First-principles data

## Sn3PtS7Se (Cm), In substituting for Sn (next to 6 S), 1 in 6
HSE06 results
remark: doubtful: it includes the strain energy of another functional's geometry
substitution energy: 0.95 eV

## orthorhombic Cr3C2 (Cmcm), vanadium on the Cr site (site 1 of 2), 1 in 18
PBEsol results
substitution energy: -0.54 eV

## TaP (I41md), Cl substituting for P, 1 in 18
r2SCAN results
remark: doubtful
substitution energy: 2.19 eV

## tetragonal FeGa3 (P42/mnm), Co on the Fe site (Co_{Fe}), 1 in 8
optB88-vdW results
remark: doubtful: it includes the strain energy of another functional's geometry
substitution energy: 0.03 eV

## SrCuSF (P4/nmm), Br substituting for F, 1 in 8
PBEsol results
substitution energy: 4.71 eV

## cubic YHfCo4 (F-43m), La on the Y site (La_{Y}), 1 in 4
r2SCAN results
remark: doubtful: two programs disagree under PBEsol
substitution energy: 1.01 eV

## Zr5Ge3 (P63/mcm), Hf substituting for Zr (15-fold site), 1 in 20
r2SCAN results
substitution energy: 0.26 eV

## orthorhombic Li2Tl (Cmcm), Cd on the Tl site (Cd_{Tl}), 1 in 12
r2SCAN+SOC results
substitution energy: 0.28 eV